* fluorite silicon(IV) oxide: r2SCAN meta-GGA energy relative to the C2/c phase 1336 meV/atom